Computed values

## gas-phase dissociation Hdmpd → CH3CCHC(CH2)CH3 + CH3, parent molecule: 2,4-dimethyl-1,3-pentadiene
CCSD(T)//ωB97X-D3(BJ) results
remark: not checked against measurements
D_0: 4.07 eV